DFT results

Formula & Symmetry & System & Theory & Remark & Indium-115 isotropic HFC constant [MHz] & ¹¹⁵In dipolar hyperfine coupling T (A∥ = A$_{iso}$ + 2T) [MHz] \\
\hline
bixbyite In$_{2}$O$_{3}$ & Ia$\bar{3}$, #206 & $\mathrm{Al_{In}}$–$\mathrm{Ga_{In}}$, charge +1, spin 1/2, on the In site with 6 O at a mean 2.18 Å and the In site with 6 O at a mean 2.19 Å, about C1 symmetry, nucleus: In with 6 O at 2.09 to 2.36 Å, 4.77 Å from the atom with the most spin & r2SCAN on HSE06 geometries & the isotropic part lacks core polarization & -59.3 & 2.22 \\
InP & - & $\mathrm{Ga_{P}}$ center, charge 0, spin 1, about C3v symmetry, nucleus: In with 4 P at 2.56 Å, 6.46 Å from the atom with the most spin, mean of 6 alike & r2SCAN on HSE06 geometries & the ground state is unsure; the isotropic part lacks core polarization; in a test radical the isotropic part was over 25% off the all-electron value & 19.4 & 3.86 \\
InGaZnO$_{4}$ & P2/m, #10 & $\mathrm{Mg_{Zn}}$–$\mathrm{W_{In}}$, Ga and Zn ordered in rows, charge +1, spin 1, on the In site with 6 O at a mean 2.19 Å, about C1 symmetry, nucleus: In with 6 O at 2.15 to 2.23 Å, 3.32 Å from the atom with the most spin & HSE06 hybrid DFT & sensitive to the k-mesh; the isotropic part lacks core polarization & 239 & 2.62 \\
m-HfO$_{2}$ & - & $\mathrm{In_{Hf}}$–$\mathrm{Nb_{Hf}}$, charge -1, spin 1/2, about C1 symmetry, nucleus: In with 7 O at 2.12 to 2.39 Å, part of the defect, 3.84 Å from the atom with the most spin & HSE06 hybrid DFT & the isotropic part lacks core polarization & 88.7 & 1.87 \\